t-HfO2 (101) slab in vacuum (P42/nmc, 6 cation layers), indexed on a 3.6 × 3.6 × 5.2 Å cell, with 2 H2O taken up on each face, doped with 2 La for Hf and 1 O vacancy per 45 Å² cell, dopants in the outermost cation layer at the face with the lower vacuum level before doping by one-shot HSE06 on r2SCAN+rVV10 orbitals and geometries (remark: not checked against measurements; includes the doped film's leaving its phase; includes a lasting rearrangement of the host; sensitive to the arrangement of H; the k-mesh can miss a band edge) -> IE on the side of the slab with the higher vacuum level before doping 7.72 eV, vacuum level minus VBM at the face whose vacuum level was lower before doping 5.25 eV, EA on the side with the higher vacuum level before dopant incorporation 3.05 eV, electron affinity on the side that had the lower vacuum level in the undoped film 0.58 eV, calculated electronic band gap (counting any surface states) 4.67 eV